Calculated properties

## SiH$_4$(ads) → SiH$_3$(ads) + H(ads) on Si-terminated tetragonal WSi$_2$(112), CH$_3$-precovered at 4.8 nm⁻², 1.24 nm² surface supercell
rev-vdW-DF2 results
remark: not checked against measurements
energy of reaction with all species adsorbed separately: -0.29 eV

## aqueous oxidation of the Si-C bond of Si(OSiH$_3$)$_2$(OH)-CH$_3$ (a cluster model of a low-k organosilicate) by HO$_2$⁻, extra explicit H2O: 3, etchant: 1 mol/L, reaction type: multistep oxidation
ωB97M-V/SMD//B3LYP-D4 results
remark: this method missed its lab check
electronic energy of the reactant complex relative to the isolated reactants: -70.8 kJ/mol
TS1 electronic energy relative to the free reactants (Si-O bond forms): -29.2 kJ/mol
E$_{el}$(adduct intermediate) − E$_{el}$(separated reactants): -56.4 kJ/mol
electronic energy of the exit-channel complex relative to the separated-reactant asymptote: -410.4 kJ/mol

## NiSi [Pnma], C trapped at a vacancy of Ni, C next to 4 Si and 1 Ni
DFT (r2SCAN) results
remark: rough, from a coarse k-mesh
trace of the relaxation volume tensor: 1.0 Å^3

## organosilicate glass (SiCOH) in porous form (methyl:Si = 2:3, cell formula Si$_{27}$C$_{18}$O$_{45}$H$_{54}$), reaction Si-CH3 + HBr → Si-Br + CH4 of one molecule with one Si-CH3 bond, in the product state for a single 1.84 Å bond selected for its low transition-state energy, attacked Si coordinated by 3 O and 1 C, leaving C by 3 H and 1 Si at 111°, 111° and 111° to that bond
r2SCAN+rVV10 results
remark: the glass is a bond-switching model
Bader atomic charge Q of the attacked silicon centre: 3.15 e
q$_{Bader}$(Br of the molecule): -0.72 e

## CoSi$_2$ [Fm$\bar{3}$m], Ga diffusing by the vacancy mechanism, at a Si lattice site with a paired Si vacancy, rich limits bounded by the pure elements or by spontaneously forming vacancies, no competing compounds included
DFT (r2SCAN) results
remark: this method missed its lab check; a structure wasn't relaxed in its final electronic state; a saddle isn't fully relaxed; an upper bound; diffusion in real samples may be far faster
E$_a$ for diffusion, equilibrium c$_v$, Co-rich: 3.25 eV
E$_a$ for diffusion, equilibrium c$_v$, Si-rich: 3.86 eV

## amorphous In-Ga-Zn oxide (In:Ga:Zn = 2:3:1), O atom (bonded to 1 Ga and 2 Zn; 1.49 Å from the defect) at interstitial H (charge -1; as a hydroxyl; nearest metals Ga at 2.1 Å, Ga at 2.3 Å, In at 2.4 Å, Zn at 2.7 Å and Zn at 3.2 Å)
LAK on r2SCAN geometries results
remark: such values missed their lab check; a learned potential made the glass; the structure isn't a minimum in HSE06; metals trap two of the electrons, and in HSE06 such forms are almost never as stable as charge +1; the sign means little, as η is near 1
C_Q(¹⁷O): -2.06 MHz

## β-Ga$_2$O$_3$, Li at the Ga position, charge +1, spin 3/2, on the Ga site with 4 O at a mean 1.84 Å, about Cs symmetry, nucleus: Ga with 4 O at 1.83 to 1.86 Å, 5.33 Å from the atom with the most spin
PBEsol on HSE06 geometries results
remark: the ground state is unsure
⁶⁹Ga quadrupolar coupling constant C$_Q$: -16.5 MHz
Voronoi spin population of the atom: -0.002 electrons

## O-deficient Sr-doped monoclinic HfO$_2$ (P21/c), 3.12% of cations replaced by Sr, 1.56% of O sites vacant to balance the dopant and 3.12% more vacant and uncompensated, fully relaxed, single Hf$_{31}$SrO$_{61}$ SQS
DFT (PBEsol) results
remark: not checked against measurements
one third of the trace of the static dielectric tensor at fixed strain: 18.9
tr(ε$_∞$)/3: 5.52
lowest eigenvalue of the clamped static dielectric tensor: 15.7
intermediate principal static κ at fixed strain: 19.5
maximum principal value of the clamped static dielectric tensor (constant strain): 21.5

## amorphous phase of In-Ga-Zn-O with 1:2:1 cation stoichiometry, In atom (bonded to 5 O and 1 H; to 6 O without the defect; 1.80 Å from the defect) at an O vacancy holding two H (charge 0; as two H on metals; the missing O was bonded to 2 In, 1 Ga and 1 Zn; nearest metals Zn at 2.1 Å, In at 2.2 Å, Ga at 2.3 Å, In at 2.4 Å and In at 3.3 Å)
HSE06 on r2SCAN geometries results
remark: such values missed their lab check, which had only other elements; a learned potential made the glass
indium-115 quadrupolar coupling C_Q: 64 MHz

## interstitial oxygen near the interface between amorphous Al$_2$O$_3$ and monolayer MoS$_2$, 0.2 Å into the monolayer MoS2 from interface 1, bonded to 1 S at charge 0, bonded to 1 Al + 1 S at charge -2, Fermi level at the VBM of monolayer MoS2, against O2 molecules
HISS results
remark: one site in one model; includes a wider rearrangement of the stack; not converged with the cell's size; not checked against measurements
formation energy for a defect charge of 0: -0.40 eV

## P_In defect near the interface between Al$_2$O$_3$ and In-terminated InP(001), IF 1, upper cation-terminated (001) InP face against Al$_2$O$_3$, depth 0.9 Å in InP, NN: 2 O, 2 P
TASK results
remark: one site in one model; a metastable level in HSE06; includes a wider rearrangement of the stack; a charge may be bound only by the small cell; the same calculation in HSE06 missed its lab check
(+1/0) charge transition level above the VBM of InP: 0.50 eV

## amorphous SiOCN with 11% H (modelled as Si40O40N18C10H14), reaction Si-O + HBr → Si-Br + H-O of one molecule with one Si-O bond, at one 1.61 Å bond picked as typical, with the attacked Si bonded to 2 O, 1 N and 1 C, and the leaving O to 2 Si at an angle of 152° to the bond
transition-state theory on r2SCAN+rVV10 results
remark: not checked against measurements; the glass is a bond-switching model; may be several orders of magnitude too high; the attacked bond doesn't fully break; no tunnelling or back reaction
decadic logarithm of the rate coefficient in s⁻¹ for a molecule in the site neighbouring the bond at 25 °C: -28.8
log10 of the reaction rate per bond in s⁻¹ at 25 °C, in equilibrium with the gas at 1 bar: -28.8

## the gas-phase ion-pair formation e⁻ + Co(CO)2(NO)(NCMe) → Co(CO)2(NCMe)⁺ (rearranged) + NO⁻ + e⁻, NCMe: acetonitrile
B2GP-PLYP-D3(BJ)//ωB97X-D3(BJ) results
remark: not checked against measurements
thermochemical threshold at 0 K: 7.25 eV

## (101)-oriented alpha-cristobalite SiO$_2$ with a silanol number of 4.9 OH/nm2 (all single silanols), reaction O-InMe2* + MeNH2 → O-InMe(NHMe)* + CH4 (co-reactant's ligand exchange; following O-H* + InMe3 → O-InMe2* + CH4; the grafted In is bonded to one O and one OH of the surface), 1.63 nm² surface cell
RPBE//r2SCAN+rVV10 results
remark: r2SCAN+rVV10 missed its lab check on barriers
activation energy E$_a$ measured from the adsorbed state: 1.26 eV
barrier height measured from the separated reactants: 0.65 eV

## hydroxylated alpha-Al$_2$O$_3$ (0001) carrying 15.3 × 10¹⁴ bridging OH/cm², band of the bend of CH bonded to two C and Ru (mixed with the C-C stretch of CH2 bonded to two C; the 7th highest in wavenumber of 7 such; 3 modes per cell) at the reacting site after the step Ru(chd)(CO)3 → Ru(chd)(CO)2* + CO (chd = 1,3-cyclohexadiene), 1.4 nm² supercell
r2SCAN+rVV10 results
remark: the product may have lower forms
share of the assigned vibration in the band: 44 %

## clean (111) surface of rhodium, band of the rock of CH3 bonded to Al and Rh (the higher in wavenumber of 2 such; one mode per cell) at the reacting site before the step Cl* + AlMe2* → AlMe2Cl (earlier: AlMe2Cl monomer dissociates at its bond to Cl), 1.0 nm² supercell
rev-vdW-DF2 results
remark: not checked against measurements
surface-normal component of the infrared intensity per cell: 0.0 km/mol